First-principles data

According to r²SCAN on r²SCAN+rVV10 geometries, a surface W atom (bonded to 10 W, and to Si of the adsorbate; level with the adsorbate-free surface's top heavy atom) beside reacted Si(OEt)4 (split into C6H15O3Si (on W) and C2H5O (on W)) on bare W(110) slab (coverage 0.88 per nm²) (remark: other products may be lower) has an initial-state Bader charge of W (no core hole) of 0.00 e and a Q_Bader of W (final state, incl. core-hole charge) of -0.67 e. At the r²SCAN on r²SCAN+rVV10 geometries level, a surface Ru atom (bonded to H, 6 Al and 4 Ru; level with the adsorbate-free surface's top heavy atom; one of 2 alike) beside reacted SiH3(NMe2) (split into C2H7NSi (on Al and Ru) and 2 × H (on Ru)) on clean (110) surface of RuAl (coverage 1.00 per nm²) (remark: other products may be lower) shows an initial-state Bader charge of Ru (no core hole) of -1.67 e and a Q_Bader of Ru (final state, incl. core-hole charge) of -1.52 e. At the HSE06 on r²SCAN geometries level, germanium (space group Fd-3m) with a substitutional arsenic concentration of 1.4×10²¹ atoms/cm³ (3.12 at.%) (periodic array of neutral dopants, at the undoped r2SCAN lattice, no spin-orbit coupling, conduction band edge taken at L) (remark: not checked against measurements) shows an energy shift of the top of the valence band on doping, with the cores of the host atoms lined up of -0.100 eV, a valence-band-edge spectral weight after doping of 98 %, a projection of the VBM state onto As of 2.6 %, a doping-induced conduction band edge shift (aligned at the host cores) of -0.143 eV, a fraction of spectral weight preserved at the conduction band edge of 98 % and a CBM weight on As of 3.5 %. According to RPBE//r²SCAN+rVV10, the reaction O-H* + Ru(EtCp)2 → O-Ru(EtCp)* + EtCpH (first ligand exchange) on hydroxylated α-Al2O3(0001), with 15.3 bridging OH per nm² (1.37 nm² cell) (remark: r2SCAN+rVV10 missed its lab check on barriers; includes a rearrangement after desorption) has an Ea,overall incl. desorption (largest energy increase from any state to a later one) of 4.35 eV. According to ωB97M-V//ωB97X-D3(BJ), the OH⁻ + HfCl(OH) fragmentation channel of gas-phase HfCl(OH)₂⁻ (remark: not checked against measurements; the spin-orbit correction may lower a closed shell slightly too much) has a reaction energy for dissociation at 0 K of 4.48 eV. According to HSE06 on r²SCAN geometries, an O atom (neighbours Zn at 2.07 Å (which has 4 O), In at 2.16 Å (4 O), In at 2.21 Å (6 O), In at 2.24 Å (6 O); 3.97 Å from the defect) at an O vacancy holding one H (charge 0; as H on metal; the missing O was bonded to 3 In and 1 Zn; nearest metals In at 1.8 Å, Zn at 2.1 Å, In at 2.2 Å, In at 2.4 Å and Ga at 3.3 Å) in a-InGaZnO (In:Ga:Zn = 2:1:1) (remark: not checked against measurements; a learned potential made the glass; it may ionize in a larger cell; this form is never the stable one in HSE06) has an isotropic ¹⁷O hyperfine constant a_iso of -30.0 MHz, a smallest-magnitude principal component of the oxygen-17 hyperfine interaction of -22.9 MHz, a ¹⁷O HFC tensor principal value of intermediate magnitude of -23.0 MHz and a ¹⁷O hyperfine principal value (largest in magnitude) of -44.0 MHz. According to RPBE//rev-vdW-DF2, the reaction Ir(C2H4)2(acac)(g) + 1/6 Zn(C2H5)2(g) → Ir(s) + 1/6 Zn(g) + 2 C2H4(g) + 11/6 C2H2(g) + 2 CO(g) + 5/2 H2(g) (acac: acetylacetonate) (remark: this method missed its lab check, putting depositions too far uphill) has a reaction energy from total electronic energies of 6.42 eV, a free energy of reaction, ΔGr, at 200 °C and a partial pressure of 1 bar for each gas of 0.34 eV, a free energy of reaction, ΔGr, at 300 °C and a partial pressure of 1 bar for each gas of -0.73 eV and a free energy of reaction, ΔGr, at 400 °C and a partial pressure of 1 bar for each gas of -1.80 eV. At the DFT-r2SCAN level, TiRu in Pm3̄m shows a bulk modulus of 229 GPa. According to B2GP-PLYP-D3(BJ)//ωB97X-D3(BJ), the gas-phase dissociative ionization e⁻ + Ga(allyl)3 → Ga(allyl)2 + allyl⁺ + 2 e⁻ (remark: not checked against measurements) has a thermodynamic threshold (T = 0 K) of 10.45 eV. At the r²SCAN+rVV10 level, hexafluorobutadiene adsorbed on a free monolayer of h-BN (coverage 0.74 per nm², intact) (remark: not checked against measurements) shows an electronic adsorption energy ΔE_ads, exothermic negative of -0.48 eV. According to DD-PBE0 on HSE06 geometries, Ir at an interstitial site (Irᵢ) in diamond cubic Si (charge 0, spin 1/2, about Cs symmetry, nucleus: Si with 4 Si at 2.33 to 2.52 Å and 1 Ir at 2.44 Å, 3.96 Å from the atom with the most spin, mean of 2 alike) has a ∫(ρ↑ − ρ↓) dV over the atom's Voronoi cell of 0.028 electrons. At the DFT-r2SCAN level, interstitial H diffusion in anatase (TiO₂) (path: the lowest for long-range travel within one plane, charge +1) (remark: a rival form or path lies close; not checked against measurements) shows a migration barrier at a hydrostatic volumetric strain of -1.5% of 0.505 eV, a migration barrier at a hydrostatic volumetric strain of +1.5% of 0.481 eV, an Em at -2% biaxial (001) in-plane strain of 0.562 eV, an Em at +2% biaxial (001) in-plane strain of 0.416 eV, a lowest migration barrier over all orientations with uniaxial stress along [100] giving -1% strain of 0.503 eV and a lowest migration barrier over all orientations with uniaxial stress along [100] giving +1% strain of 0.474 eV. According to HSE06 on r²SCAN geometries, an O atom (bonded to 3 In and 1 Zn; 2.71 Å from the defect) at an O vacancy holding one H (charge +1; as H on metal; the missing O was bonded to 4 In; nearest metals In at 1.9 Å, In at 2.2 Å, In at 2.5 Å, Zn at 2.9 Å and In at 2.9 Å) in amorphous In-Zn oxide (In:Zn = 1:2) (remark: such values missed their lab check; a learned potential made the glass) has a ¹⁷O NMR quadrupolar coupling parameter C_Q of 3.03 MHz. At the rev-vdW-DF2 level, CH₃C(O)CHC(CH₂)O on the mixed aluminum/iridium-terminated IrAl (110) surface (remark: this method missed its lab check) shows a formation energy w.r.t. CH₄(g) + H₂O(g) + H₂(g) of 4.11 eV. At the PBE0-D3(BJ) level, the gas-phase reaction Ti(NMe2)4(NH3) → Ti(NMe2)4 + NH3 (remark: a ligand is only loosely held) shows an initial-state Ti-N bond length for the ligand that is lost of 3.786 Å, a total WMBO to the leaving ligand of 0.00, a Bader charge of the leaving ligand in the reactant of -0.01 e and a non-ZPE-corrected dissociation energy to fragments in their unrelaxed geometries of 23 kJ mol⁻¹. According to r²SCAN+rVV10, a free-standing (01-12) film of 3 cation layers cut from α (corundum, R-3c) Ga2O3 (indexed on a 5.0 × 5.0 × 13.4 Å cell, bare) (remark: not checked against measurements) has a surface stress σs parallel to the 4.99 Å side of the cell (+ tensile, − compressive) of -0.91 N/m, an in-plane surface stress normal to the 4.99 Å lattice vector (positive = tensile) of 0.56 N/m and an absolute shear surface stress along the 4.99 Å lattice vector of 0.48 N/m. At the ωB97X-D3(BJ) level, gaseous SiH(OH)3⁺ (doublet, cation of: trihydroxysilane) shows a zero-point vibrational energy of 1.264 eV, a lowest harmonic vibrational wavenumber of 277 cm^-1 and a maximum harmonic wavenumber ν̃_max of 3860 cm^-1. According to DFT-r2SCAN, WSi₂ in I4/mmm (C11b structure, in shear on (011) along [100], other stresses relaxed) has a volumetric strain at a shear strain of 1.4% of 0.0 %, a volumetric strain at a shear strain of 3.5% of 0.1 %, a volumetric strain at a shear strain of 7% of 0.5 %, a volumetric strain at a shear strain of 10.5% of 1.2 % and a volumetric strain at a shear strain of 14% of 2.1 %. According to DFT-HSE06, an O vacancy near the interface of Al2O3 on Al0.25Ga0.75N(0001) (0.8 Å into the amorphous Al2O3 from interface 1, the Ga face, (0001), of Al0.25Ga0.75N against Al2O3, at a site bonded to 2 Al + 1 Ga) (remark: one site in one model; a metastable level; a nearby site is lower; a lower state of another sort isn't counted; a lower structure may be missing; this method missed its lab check) has a vertical charge transition level above the Al₀.₂₅Ga₀.₇₅N VBM (charge +2 → +1) of 3.76 eV, a Franck-Condon relaxation energy in charge state +1 after the vertical transition from +2 of 1.34 eV, a vertical charge transition level above the Al₀.₂₅Ga₀.₇₅N VBM (charge +1 → +2) of 0.96 eV, a Franck-Condon relaxation energy in charge state +2 after the vertical transition from +1 of 1.46 eV and a mass-weighted displacement ΔQ between charge states +2 and +1 of 4.4 amu^½ Å. At the DFT-HSE06 level, Ce on the Zn site (CeZn) in GaInZnO₄ in R3m shows a d_min(Ce–O), q = +2 of 2.08 Å, a displacement of Ce from the lattice site in charge state +2 of 0.05 Å, a d_min(Ce–O), q = +1 of 2.19 Å and a displacement of Ce from the lattice site in charge state +1 of 0.07 Å. According to rev-vdW-DF2, atomic Cl adsorbed on Si-terminated C54-TiSi2(111) has a d(Cl_ads–Si_surf), shortest of 2.21 Å and a d(Cl_ads–Ti_surf), shortest of 2.71 Å. According to B3LYP-D4/C-PCM, the second transition state in the aqueous cleavage of the W-O bond of WO2(OH)-OWO2OH (a cluster model of WO3) by two HF (3 further explicit waters, etchant at 1 mol/L, its parts already together, a path on which the metal first binds the new group; at this point: 3 H transfers) has a length of the W–O bond to the leaving group of 2.246 Å and an abs(ν_imag) of 431 cm^-1. According to DFT-r2SCAN, the Sc adatom on ScSi(001) (CrB prototype, Sc/Si termination) (ideal cut) (remark: not checked against measurements; may include the magnetism of the slab's underside; uses lower magnetic states in which it wasn't relaxed) has a ν0 across [100] from the Vineyard formula of 23 THz and a size of the imaginary frequency along the reaction coordinate at the transition state, jump across [100] of 1.7 THz. At the scalar-relativistic LDA level, an isolated Mg⁰–Cl⁰ atom pair (lowest electronic state found, classical scattering by the repulsive part of the potential, by centre-of-mass energy) (remark: not checked against measurements) shows a momentum transfer cross-section σmt at a collision energy of 100 eV of 2.82 Å², a momentum transfer cross-section σmt at a collision energy of 300 eV of 1.47 Å², a momentum transfer cross-section σmt at a collision energy of 1000 eV of 0.682 Å² and a momentum transfer cross-section σmt at a collision energy of 3000 eV of 0.274 Å². According to ωB97M-V/SMD//B3LYP-D4 with 12 explicit outer waters, the aqueous equilibrium [Cu(OH)2(H2O)3] ⇌ [Cu(OH)3(H2O)2]⁻ + H⁺ (remark: this method missed its lab check; the method's mean absolute error on like measurements is 1.6 log units) has a dissociation constant (pKa, 25 °C) of 10.3 and a standard free energy of reaction (ΔG°_r, 25 °C) of 59.0 kJ mol⁻¹. At the transition-state theory on HSE06-D3(BJ)//r²SCAN+rVV10 level, the reaction [C2H3O2]* + RuCpEt(CO)2 → [C2H3O2]Ru(C5H5)Et(CO)* + CO (RuCpEt(CO)2 = dicarbonyl(cyclopentadienyl)(ethyl)ruthenium) at a full inhibitor layer of acetic acid (bound by AcOH + NH2* → C2H3O2* + NH3; 4.3 per nm²), less one molecule per cell, on NH₂/NH-terminated amorphous Si₃N₄ (4.3 NH₂/nm², 4.3 NH/nm²) (1.16 nm² cell, gas at 10 Pa) (remark: not checked against measurements; an unconfirmed saddle; its edge-sharing tetrahedra may be unusually reactive; one patch of a glass that a learned potential made; the slab has a lower form; with estimated vibrations) shows a log₁₀ of the net reaction rate per surface site (s⁻¹) at 150 °C, side reactions ignored of -26.3, a log₁₀ of the net reaction rate per surface site (s⁻¹) at 250 °C, side reactions ignored of -21.8 and a log₁₀ of the net reaction rate per surface site (s⁻¹) at 350 °C, side reactions ignored of -18.8. At the ωB97M-V//ωB97X-D3(BJ) level, gaseous CF2CF2CN (remark: not checked against measurements) shows an adiabatic ionization energy of 9.31 eV. According to r²SCAN+rVV10, a 4-atom Rh cluster on the bare m-HfO₂(1̄11) surface (lowest heaped or upright form) has a minimum Rh–Rh distance within the cluster of 2.40 Å, a nearest-neighbour distance to surface O of 2.15 Å, a cluster net charge from Bader analysis of 0.06 e, a total Hirshfeld spin moment of the cluster of 1.8 μB and a metal–support adhesion energy of the whole cluster, with the free cluster held in its adsorbed shape (positive if bound) of 5.69 eV. At the transition-state theory on r²SCAN+rVV10 level, the reaction O-H* + MoF6 → O-MoF5* + HF on TiN(111) covered by a complete O layer continuing the N sublattice, with H on one third of the O atoms (0.93 nm² cell, gas at 10 Pa) (remark: this method missed its lab check on sticking probabilities; includes a rearrangement of the surface) shows a log₁₀ of the net reaction rate per surface site (s⁻¹) at 150 °C, side reactions ignored of -1.1, a log₁₀ of the net reaction rate per surface site (s⁻¹) at 250 °C, side reactions ignored of 1.3, a log₁₀ of the net reaction rate per surface site (s⁻¹) at 350 °C, side reactions ignored of 2.9 and a log₁₀ of the net reaction rate per surface site (s⁻¹) at 450 °C, side reactions ignored of 3.8. At the r²SCAN ΔSCF level, Ti on the Hf site (TiHf) in ZrHfO₄ in Pc (polar orthorhombic phase, Hf and Zr in alternate (001) planes, charge 0, atom: O with 1 Ti at 1.87 Å, 1 Hf at 2.21 Å and 1 Zr at 2.26 Å, 1.9 Å from the defect) (remark: such values missed their lab check) shows an oxygen 1s core-electron binding energy minus its value at the same site in the defect-free lattice of 0.04 eV, an O 1s core-level shift with respect to the site-averaged pristine bulk value of -0.18 eV, an initial-state contribution to the O 1s core-level shift relative to the same site in the perfect crystal of 0.38 eV and a final-state contribution to the O 1s core-level shift relative to the same site in the perfect crystal of -0.34 eV. At the r²SCAN+rVV10 level, a full inhibitor layer of butanal (bound by butanal → C4H7O* + ½ H2) on bare Ru(0001) (1.57 nm² cell, 3.8 molecules per nm²) shows a Φ of 3.73 eV. At the rev-vdW-DF2 level, Rh(CH₂CHCH₂)₃(g) + 27/8 (CH₃)₃CNH₂(g) = Rh(s) + 21/4 CH₃CH₂CH₃(g) + 27/8 CH₂CNH(g) (remark: this method missed its lab check, putting depositions too far uphill) shows a reaction energy from total electronic energies of 2.32 eV, a free energy of reaction, ΔGr, at 200 °C and a partial pressure of 1 bar for each gas of -1.76 eV, a free energy of reaction, ΔGr, at 300 °C and a partial pressure of 1 bar for each gas of -2.52 eV and a free energy of reaction, ΔGr, at 400 °C and a partial pressure of 1 bar for each gas of -3.27 eV.